Calculated properties

Q: What does hybrid DFT (HSE06) give for MoIr3 (P63/mmc) (remark: without LO-TO splitting)?
A: The top zone-centre optical mode is 216 1/cm.

Task: estimate the mBEEF result for Ru9MoTi2 (P-3m1).
Answer: DOS near E_F (about ±0.4 eV) 1.098 states/eV per atom

Task: estimate the DFT-LDA result for barium aluminum niobate (Fm-3m) (remark: doubtful).
Answer: reciprocal of the direction-averaged inverse hole effective mass 1.206 m0

Q: What does DFT (r2SCAN) give for Ac3LiNa2Sb3H3 (R32)?
A: The bulk modulus K is 51 GPa.

Task: estimate the AM05 result for PdV2SrO8 (P-3).
Answer: reciprocal of the direction-averaged inverse hole effective mass 3.114 m0

Task: estimate the PET-OMAD-S (machine-learned potential) result for HfWN2 (P-6m2).
Answer: frequency of the lowest Γ-point optical mode (negative values denote imaginary frequencies) 98.34 1/cm

Q: What does DFT (PBEsol) give for AlAgRu4Mo2 (R-3m) (lattice fixed to that of Mo2Ru4CuAl)?
A: The DOS near E_F (about ±0.2 eV) is 0.331 states/eV per atom.

Task: estimate the DFT (PBEsol) result for GaB4As2P2Sb (P1).
Answer: static dielectric constant κ 12

Q: What does M08-HX give for RhZrAs (F-43m)?
A: The calculated smallest direct gap is 4.267 eV.

Task: estimate the r²SCAN+D3(BJ)-ATM result for CsRbTe (F-43m).
Answer: average ε_∞ 3.270, polarization-averaged long-wavelength refractive index 1.808 and extraordinary minus ordinary refractive index 0.000

Task: estimate the HSE12s result for SnAg5 (R32) (+3.6% (10-10) biaxial strain).
Answer: calculated electronic band gap 0.0 eV

Q: What does DFT (r2SCAN) give for SrCsH2F (P4/mmm) (at a pressure of 1.5 GPa)?
A: The a-axis lattice constant is 4.740 angstrom, the c lattice constant is 4.726 angstrom, the ρ_calc is 3.778 g cm⁻³, the average nearest-neighbour interatomic distance is 2.562 angstrom, the shortest H–neighbor distance in the first coordination shell is 2.370 angstrom and the largest H–ligand distance in the first coordination shell is 2.370 angstrom.

Task: estimate the DFT-LDA result for AgPdN2 (R-3m) (remark: doubtful: it includes the strain energy of another functional's geometry).
Answer: E_form 0.7 eV/atom

Task: estimate the DFT (r2SCAN) result for In2BP3 (I-4m2).
Answer: volume per atom 20 Å^3/atom

Q: What does DFT (PBEsol) give for NaSrBa2 (Pmmm)?
A: The ρ_calc is 3.084 g cm⁻³, the average nearest-neighbour interatomic distance is 4.060 angstrom, the a-axis lattice constant is 4.707 angstrom, the lattice parameter b is 6.616 angstrom, the c lattice constant is 6.660 angstrom and the ⟨d_NN⟩ (Na site, 8-fold coordination) is 4.069 angstrom.

Task: estimate the HISS result for Ag2PbTe3 (Imm2).
Answer: volume per atom 34 Å^3/atom

Task: estimate the PET-OMat-S (machine-learned potential) result for Si3Ni2 (Immm) (lattice fixed to that of Al3Ni2) (remark: without LO-TO splitting).
Answer: top zone-centre optical mode 270 1/cm

Task: estimate the DFT (r2SCAN) result for In4NP3 (R3m) (+3% biaxial strain in the (0001) plane, other dimensions held) (remark: doubtful: the average over energy may be far from the value at the Fermi level itself, and can even change the other way).
Answer: DOS near E_F (about ±0.2 eV) 0.046 states/eV per atom

Task: estimate the HSE03 result for Al5Nb (Amm2).
Answer: calculated electronic band gap 0.0 eV

Task: estimate the DFT (r2SCAN) result for LaPt2Mg2 (P4/mmm).
Answer: E_form -0.9 eV/atom

Q: What does SOGGA give for InGa3P2Sb2 (R3m) (+3% shear strain between [11-20] and [1-100])?
A: The frequency of the lowest Γ-point optical mode (negative values denote imaginary frequencies) is 25.78 1/cm.

Task: estimate the AM05 result for lutetium scandium oxide (P21/m).
Answer: calculated electronic band gap 3.9 eV

Task: estimate the MACE-MPA-0 (machine-learned potential) result for SnGe6C (P3m1) (under uniaxial strain of +2.25% in the [0001] direction).
Answer: frequency of the lowest Γ-point optical mode (negative values denote imaginary frequencies) 37.96 1/cm

Task: estimate the DFT (PBEsol) result for B5Al2P4As3 (R3m).
Answer: DOS near E_F (about ±0.4 eV) 0.121 states/eV per atom, G_H 60.41 GPa, aggregate Young's modulus Y (VRH) 153.8 GPa, elastic stiffness c11 194.1 GPa, elastic stiffness c12 31.04 GPa and elastic stiffness c13 81.41 GPa

Q: What does HSEsol give for Cd3MgTe3S (Cm)?
A: The reciprocal of the direction-averaged inverse hole effective mass is 0.314 m0, the G_H is 15.61 GPa, the aggregate Young's modulus Y (VRH) is 42.15 GPa, the frequency of the highest optical mode at Γ in the computed cell is 326.2 1/cm, the alloy formation enthalpy from the I-42m parent compounds MgCd3Te4 and MgCd3S4 is 18.10 meV/atom and the Poisson's ratio (Hill) is 0.350.

Task: estimate the DFT (PBEsol) result for Ga2Pd4ZrSc (P-6m2).
Answer: room-temperature resistivity 32 μΩ cm

Q: What does DFT (PBEsol) give for LiIrBi2O6 (R3) (-3.6% biaxial strain in the (11-20) plane, other dimensions held)?
A: The DOS near E_F (about ±0.2 eV) is 0.499 states/eV per atom, the strain-induced change in total energy is 18.14 meV/atom and the mean in-plane stress σ_∥ (positive = tensile) is -7.030 GPa.

Q: What does DFT (r2SCAN) give for wolframite-type scandium orthotantalate?
A: The frequency of the lowest Γ-point optical mode (negative values denote imaginary frequencies) is 115.6 1/cm, the orientation-averaged phonon thermal conductivity at 300 K is 9.431 W/(m K) and the orientation-averaged phonon thermal conductivity at 300 K for isotopically pure material is 9.435 W/(m K).

Task: estimate the GAM result for CuBSe2 (C2/m).
Answer: DOS near E_F (about ±0.4 eV) 0.270 states/eV per atom

Task: estimate the hybrid DFT (HSE06) result for CsRb2InBr3Cl (Pm) (+1.6% biaxial strain in the (001) plane).
Answer: calculated electronic band gap 4.1 eV

Task: estimate the GW (G₀W₀@HSE06) result for ZnMgO2 (P4/nmm) (4/4 SL).
Answer: calculated electronic band gap 4.3 eV
In the lab, Mg0.5Zn0.5O (alloy) shows a band gap of 4.5 eV (film).

Task: estimate the DFT (PBEsol) result for CaBaOS (P63mc).
Answer: G_H 18.91 GPa, aggregate Young's modulus Y (VRH) 50.66 GPa, elastic stiffness c11 77.26 GPa, elastic stiffness c12 41.13 GPa and elastic stiffness c13 43.23 GPa